DFT results

## solution-phase reaction Si(OH)₂(CH₃)(OSiH₃) + H₃PO₄ → CH₄ + Si(OH)₂(OSiH₃)(OP(O)(OH)₂) with water as the solvent, purely implicit solvation in pure water, undissociated molecules at 1 M
ωB97M-V/C-PCM//B3LYP-D4 results
remark: checked against only a few measurements
ΔG_rxn at 25 °C: -96.7 kJ mol⁻¹

## reaction Al(CH3CH(CH2)CH3)2* + Ti(N(CH3)2)2Cl2* → Al(CH3CH(CH2)CH3)2Cl* + Ti(N(CH3)2)2Cl* on Al-terminated Al3Ti(110)
rev-vdW-DF2 results
remark: this method puts whole depositions too far uphill
ΔE_r (each adsorbed species calculated separately): 0.06 eV

## In monovacancy near the interface of Al₂O₃-capped, As-terminated In₀.₅Ga₀.₅As(001), distance 8.4 Å into In₀.₅Ga₀.₅As from interface 2, As-terminated (001) lower face of In₀.₅Ga₀.₅As meeting Al₂O₃, site coordinated by 4 As
TASK results
remark: one site in one model; the same calculation in HSE06 missed its lab check
thermodynamic charge transition level ε(-2/-3) referenced to the In₀.₅Ga₀.₅As valence band maximum: 0.59 eV

## regular Si atom (as a self-trapping site) near the interface of Si4O5N2 on Si(001), z = 1.8 Å into a-Si₄O₅N₂ (z = 0 at interface 1), bonding neighbors: 4 N
HSE06 results
remark: one site in one model; shallow levels aren't counted
thermodynamically stable charge state across the entire band gap of Si: 0.00 e